Cr3 Te4 (P-3m1, no. 164) by r²SCAN+rVV10 → atomic volume 25 Å3/atom
Ba4Zn5As4O3 (I-4m2) by r²SCAN+rVV10 → E_form -1.4 eV/atom
Ca3 Hf1 Zn10 (Immm, no. 71) by r2SCAN → mass density 5.99 g cm⁻³, decomposition energy ΔEd (compound minus competing phases) 73 meV atom⁻¹, cohesive energy 2.17 eV/atom, total DOS at the Fermi energy 0.38 per eV per atom
Ni1 Pd3 Pt2 (P4/mmm, no. 123), interstitial hydrogen atom by r2SCAN → binding energy of a single interstitial H atom 0.07 eV, effective volume of one added hydrogen atom 3.6 Å3, difference in total cell magnetic moment (with minus without one interstitial H atom) -1 Bohr magnetons, net magnetic moment reduction caused by one added H atom 1.00 Bohr magnetons
Cu2 Ge1 Hg1 S3 Te1 (Cm, no. 8) by HSE06 → calculated direct band gap 0.85 eV, calculated band gap with SOC 0.79 eV
Nb12Si11B (Amm2) by PBEsol → atomic volume 15 Å3/atom
B1 Ir2 Mg2 (P4/mbm, no. 127) by r2SCAN → mass density 10.32 g cm⁻³, decomposition energy ΔEd (compound minus competing phases) 107 meV atom⁻¹, cohesive energy 5.23 eV/atom, total DOS at the Fermi energy 0.42 per eV per atom
As2 Mg2 Sn7 Te8 (R-3m, no. 166) by r2SCAN → atomic volume 31 Å3/atom
Se1 Te1 Tl1 Y1 (R3m, no. 160) by r2SCAN → mass density 6.49 g cm⁻³, decomposition energy ΔEd (compound minus competing phases) 11 meV atom⁻¹, cohesive energy 4.18 eV/atom
Ga24 In8 Ir1 P31 (R3m, no. 160) by r²SCANh → calculated band gap with SOC 1.78 eV, mass density 4.52 g cm⁻³, decomposition energy ΔEd (compound minus competing phases) 71 meV atom⁻¹
LiGa2ZrTa3O13 (P21) by HSE06 → calculated direct band gap 5.24 eV, calculated band gap with SOC 5.18 eV, mass density 7.44 g cm⁻³, decomposition energy ΔEd (compound minus competing phases) 64 meV atom⁻¹
Be1 P4 Zn1 (Pbca, no. 61) by HSE06 → calculated energy band gap 1.8 eV